Computed values

* pristine α-Al₂O₃(0001), surface Al atom (bonded to 3 O, and to F of the adsorbate; 0.5 Å above the adsorbate-free surface's top heavy atom; one of 2 alike) beside reacted SiF2 (split into Si (on O) and 2 × F (on Al)), coverage 0.73 per nm²: r2SCAN+rVV10 (remark: other products may be lower) shortest Al–O bond 1.72 Å, longest Al-O bond distance 1.87 Å, aluminum–fluorine bond distance to the adsorbate 1.65 Å